Compound & Symmetry & Case & Method & Remark & Result \\
\hline
monoclinic Li$_2$LaBiSe$_3$S & Pm & - & GGA-PBEsol & - & polycrystalline longitudinal elastic wave velocity v$_l$ 3.431 km s⁻¹; isotropic aggregate V$_S$ 1.890 km s⁻¹; elastic Debye temperature θ$_D$ 218.8 K \\
trigonal Sc$_2$Cu$_2$GeSn & P3m1 & - & HSE06 & - & density of states within about 0.2 eV of the Fermi energy 0.122 states/eV per atom \\
tetragonal Ba$_4$SbTe$_2$Cl & I4/mmm & - & r2SCAN+D4 & doubtful: it includes the strain energy of another functional's geometry & formation energy -2.0 eV/atom \\
cubic HfPtSi & F-43m & at 2.5 GPa & r²SCAN & - & calculated E$_g$^dir 2.510 eV \\
hexagonal TiTaAl & P6$_3$/mmc & - & MS2 & - & V/N 16 Å^3/atom \\
monoclinic Nb$_5$W & C2/m & - & GGA-PBEsol & - & V/N 17 Å^3/atom \\
NaCdP & P4/nmm & - & r²SCAN & - & electron effective mass 0.10 m_0 \\
monoclinic In$_2$Ga$_2$N$_3$Sb & Pm & - & SOGGA11 & - & formation energy 0.2 eV/atom \\
In4NPAs2 & P-42m & - & PET-MAD-S 1.6 (machine-learned potential) & - & Hill shear modulus 28.88 GPa; Young's modulus (Voigt–Reuss–Hill average) 76.46 GPa; C$_{11}$ 97.06 GPa; C$_{12}$ 60.01 GPa; C$_{13}$ 59.26 GPa; C$_{33}$ 99.34 GPa \\
rhombohedral Zr$_3$TaC$_2$N$_2$ & R-3m & - & r²SCAN & - & lattice parameter a 3.241 Å; cell length c 31.75 Å; density 8.736 g/cm3; ⟨d$_{NN}$⟩ 2.276 Å; minimum distance from C to its nearest neighbors 2.254 Å; maximum first-shell C–neighbour separation r$_{max}$ 2.298 Å \\
monoclinic Au$_2$Ag$_5$ & C2/m & - & r²SCAN & without LO-TO splitting & top zone-centre optical mode 150 1/cm \\
tetragonal TiCuAu & I4mm & - & WC & - & total magnetic moment per atom 0.1 μB per atom \\
rhombohedral ZnSc$_2$HfO$_6$ & R-3 & - & MACE-MPA-0 (machine-learned potential) & - & C$_{44}$ 21.49 GPa; Hill-averaged Poisson ratio 0.303; polycrystalline longitudinal elastic wave velocity v$_l$ 5.647 km s⁻¹; isotropic aggregate V$_S$ 3.002 km s⁻¹; elastic Debye temperature θ$_D$ 429.1 K \\
tetragonal Nb$_3$Pt$_2$ & I4/mmm & - & HSE06 & - & V/N 16 Å^3/atom \\
trigonal Hg$_3$STe$_2$ & P3m1 & - & PET-OMat-S (machine-learned potential) & - & bulk modulus 36 GPa \\
trigonal Ir$_2$Mg$_3$ & P-3m1 & - & HSE06 & - & calculated band gap 0.0 eV \\
ZnCdHg2S4 & I-4 & - & optB88-vdW & - & Hill shear modulus 16.48 GPa; Young's modulus (Voigt–Reuss–Hill average) 45.07 GPa; maximum phonon frequency at Γ (simulation cell) 287.9 1/cm; E$_{mix}$ (ref. CdHgS$_2$ and ZnHgS$_2$, both I-42d) 2.549 meV atom⁻¹; Hill-averaged Poisson ratio 0.368; polycrystalline longitudinal elastic wave velocity v$_l$ 3.667 km s⁻¹ \\
Pd2CuSn & P4/mmm & - & r2SCAN-L & - & formation energy -0.3 eV/atom \\
tetragonal Zr$_2$N & I4$_1$/amd & +1.5% biaxial strain in the (001) plane & HSE06 & - & density of states within about 0.2 eV of the Fermi energy 0.334 states/eV per atom; total energy per atom referenced to zero strain 8.717 meV atom⁻¹; average in-plane stress (tensile positive) 5.502 GPa \\
hexagonal W$_3$MoN$_4$ & P-6m2 & - & HISS+SOC & - & calculated band gap 0.0 eV \\
Mg2SnS3O & Cm & +1.8% shear strain between [001] and [010] & DD-r2SCANH & - & calculated E$_g$^dir 1.983 eV \\
tetragonal Zr$_2$Ta$_2$Rh & I4/mmm & - & PET-OMAD-S (machine-learned potential) & - & bulk modulus 148 GPa \\
orthorhombic CaZnSi & Imma & - & GGA-PBEsol & - & formation energy -0.4 eV/atom \\
Al2In2PAsSb2 & Fmm2 & - & r²SCAN & - & V/N 28 Å^3/atom \\